DFT results

1. bixbyite In2O3, Si–O complex (Si(In)–O(i)), charge +2, spin 1/2, on the In site with 6 O at a mean 2.19 Å, about C1 symmetry, nucleus: In with 6 O at 2.11 to 2.21 Å, 2.6 Å from the atom with the most spin: PBEsol on HSE06 geometries ¹¹⁵In nuclear quadrupole coupling constant -114 MHz, net unpaired spin inside the atomic Voronoi polyhedron -0.002 electrons
2. InGaZnO4 (indium gallium zinc oxide) (P2/m), N–Sn complex (N(O)–Sn(Ga)), Ga and Zn ordered in rows, charge +1, spin 1/2, on the O site with 2 Ga and 2 Zn at a mean 2.03 Å, about C1 symmetry, nucleus: In with 6 O at 2.13 to 2.25 Å, 3.31 Å from the atom with the most spin: r2SCAN on HSE06 geometries ¹¹⁵In nuclear quadrupole coupling constant 153 MHz, net unpaired spin inside the atomic Voronoi polyhedron -0.002 electrons
3. wurtzite ZnO, In–vacancy complex (In(Zn)–V(Zn)), charge 0, spin 1/2, about C1 symmetry, nucleus: In with 4 O at 1.98 to 2.16 Å, part of the defect, 4.56 Å from the atom with the most spin: r2SCAN on HSE06 geometries ¹¹⁵In nuclear quadrupole coupling constant 248 MHz, net unpaired spin inside the atomic Voronoi polyhedron 0.000 electrons